Simulation summary

PET-OMat-S (machine-learned potential) predicts that tetragonal Hf2ZrTiN4 (space group P4mm) has an enthalpy of formation of -1.8 eV per atom.